Task: estimate the LDA result for the Si(111) surface with 2/3 ML of Br and 1/3 ML of P at a strain of +3% (remark: counted from the hydrogen-terminated face).
Answer: added surface stress 1.61 N/m